Q: What does r²SCAN on HSE06 geometries give for a scandium–vacancy defect pair (Sc_Hf–V_O) in monoclinic hafnium oxide (charge +2, spin 1/2, on the O site with 3 Hf at a mean 2.08 Å, about C1 symmetry, nucleus: Hf with 7 O at 2.04 to 2.26 Å, 4.61 Å from the atom with the most spin) (remark: the isotropic part lacks core polarization)?
A: The isotropic component of the ¹⁷⁷Hf hyperfine tensor is 2.96 MHz and the axial part (A∥ − A_iso)/2 of the ¹⁷⁷Hf hyperfine tensor is 1.32 MHz.